Computed values

A neutral vacancy on the zinc sublattice in intermetallic ZrZn3 (Pm-3m) (32 atoms per supercell) was studied in HSE06, where its electronic DOS in a window of about ±0.4 eV centered on the Fermi energy equals 0.472 states/eV per atom.